Computed values

compound & system & functional & remark & quadrupole coupling C_Q of ¹⁷O [MHz] \\
\hline
InGaZnO$_4$ (amorphous, quench rate = 270 K/ps) & O atom (bonded to 2 In and 2 Zn; 3.24 Å from the defect) at interstitial H (charge -1; as H on metal; nearest metals Ga at 1.5 Å, Zn at 2.5 Å, In at 2.6 Å, Zn at 2.9 Å and In at 3.3 Å) & HSE06 on r2SCAN geometries & such values missed their lab check; a learned potential made the glass; usually not the lowest form at this charge; the sign means little, as η is near 1 & 2.28 \\